## a-InGaZnO (In:Ga:Zn = 4:2:3), O atom (neighbours Ga at 1.90 Å (which has 4 O), Zn at 2.06 Å (4 O), In at 2.10 Å (4 O), In at 2.29 Å (5 O); 2.2 Å from the defect) at an O vacancy (charge +2; the missing O was bonded to 2 In, 1 Ga and 1 Zn; nearest metals In at 2.1 Å, Zn at 2.3 Å, Ga at 2.5 Å, In at 2.7 Å and In at 3.4 Å)
LAK ΔSCF on r2SCAN geometries results
remark: not checked against measurements; a learned potential made the glass; without the cell's charged background, about 0.2 eV higher per unit of positive charge
O 1s core-level shift (CLS) from the mean O binding energy in the pristine film: 0.83 eV

## amorphous In-Zn oxide (In:Zn = 1:1), O atom (bonded to 1 In and 3 Zn; 3.74 Å from the defect) at an O vacancy (charge +2; the missing O was bonded to 4 In; nearest metals In at 2.2 Å, In at 2.3 Å, In at 2.4 Å, In at 2.8 Å and Zn at 3.2 Å)
LAK on r2SCAN geometries results
remark: such values missed their lab check; a learned potential made the glass; the sign means little, as η is near 1
electric quadrupole coupling constant C_Q of the O-17 nucleus: -2.96 MHz

## monoclinic O2Zr in P21/c, Ag-on-Zr substitution (Ag_Zr), charge -2, spin 1/2, about C1 symmetry, nucleus: O with 3 Zr at 2.09 to 2.22 Å and 1 Ag at 2.12 Å, 2.12 Å from the atom with the most spin
r2SCAN on HSE06 geometries results
remark: in a test radical the isotropic part was over 25% off the all-electron value
Fermi contact hyperfine coupling a_iso of ¹⁷O: -42.4 MHz
axial component of the ¹⁷O hyperfine tensor, (A∥ − A_iso)/2: -14.6 MHz

## polar Pca2₁ phase of ZrO2 with 6.25 cat.% Nd and compensating vacancies on 1.56% of O sites, (001) film at 0% biaxial strain, one quasi-random Zr30Nd2O63 cell, uniform polarization reversal through the tetragonal structure
LDA results
remark: the same calculation in r2SCAN+rVV10 missed its lab check; real films switch at far lower fields
intrinsic switching field from the maximum slope of the energy path, forward: 7.6 MV/cm
homogeneous-switching coercive field from the path's steepest slope, backward: 4.6 MV/cm

## cubic Cu in Fm-3m, freestanding 1.07-nm-thick (100)-oriented thin film, 6 atomic layers, with 7.8 N atoms/nm² adsorbed in an ordered layer on the top face, 300 K, current along [011]
PBEsol on rescaled r2SCAN geometries results
remark: not checked against measurements
G_ball/W (ΔEF = -0.2 eV): 9.46 G₀/nm
G_ball/W (ΔEF = -0.1 eV): 8.79 G₀/nm
G_ball/W (ΔEF = +0.1 eV): 10.1 G₀/nm
G_ball/W (ΔEF = +0.2 eV): 10.8 G₀/nm

## the reaction TiCl4* → TiCl3* + Cl* on Al-terminated Al3Ti(110) precovered with 3.6 CH3CH(CH2)CH3 per nm², 1.4 nm² cell
harmonic transition-state theory on RPBE//rev-vdW-DF2 results
remark: the layer rearranges into a higher form than its reference, and a lower one may exist; getting through the layer probably has a higher barrier; may be too fast, as any rise to the separated fragments isn't counted
decadic logarithm of the reactive sticking coefficient at 300 °C in the absence of blocking by the layer: -30.0

## acid (H3O⁺) hydrolysis of the Ga–O bond of the Ga silicate cluster model Ga(OH)2(H2O)–OSi(OH)3 in water, 3 further explicit waters, etchant at 1 mol/L, hydrolysis
ωB97M-V/C-PCM//B3LYP-D4 results
remark: this method missed its lab check; includes the metal's uptake of water; the metal may hold too few waters; forms with a further bridge, which can be much lower, were left out
ΔGRC relative to isolated reactants (T = 25 °C): -27.8 kJ/mol
free energy of the product complex with respect to the isolated reactants at 25 °C: 10.0 kJ/mol

## wurtzite GaN in P63mc, Ge–Li complex (Ge_Ga–Li_Ga), net spin 2 μB at charge +1 and 1 μB at charge 0
HISS + one-dimensional multiphonon theory with HSE06 coupling results
remark: such values missed their lab check badly, and real capture can be far faster
direct multiphonon hole capture cross-section at 300 K, charge state 0: 2.6e-15 cm²

## a-InGaZnO (In:Ga:Zn = 3:1:2), H on metal at interstitial H (charge -1)
HSE06 on r2SCAN geometries results
remark: such values missed their lab check, which had only other elements; a learned potential made the glass; some sites aren't minima in HSE06; some sites include a lasting rearrangement of the glass; most sites probably have a lower form
average absolute quadrupolar coupling constant C_Q of H-2, 10 sites bonded to 1 In and 1 Zn: 0.053 MHz
average absolute quadrupolar coupling constant C_Q of H-2, 3 sites bonded to 2 Zn: 0.066 MHz

## cubic RhSi in P213, B20 structure, in shear on (001) along [110], other stresses relaxed
RPBE results
remark: the same calculation in r2SCAN missed its lab check
theoretical strength in shear τth (first local maximum of the Cauchy stress): 13.2 GPa

## hexagonal B2Zr in P6/mmm, Hf-on-Zr substitution (Hf_Zr), rich limits set by the pure elements or spontaneous vacancies, ignoring other compounds
r2SCAN results
remark: not checked against measurements; may not be converged with the cell's size
defect formation energy of dissolved Hf, Zr-rich chemical potentials, bulk Hf reference: 0.00 eV
defect formation energy of dissolved Hf, B-rich chemical potentials, bulk Hf reference: -3.20 eV

## diamond cubic Si in Fd-3m, Au–Ge complex (Au_Si–Ge_Si), charge +1, spin 1, about Cs symmetry, nucleus: Si with 4 Si at 2.34 to 2.36 Å, 3.88 Å from the atom with the most spin, mean of 2 alike
DD-PBE0 on HSE06 geometries results
remark: the ground state is unsure
spin density integrated over the atom's Voronoi cell: 0.039 electrons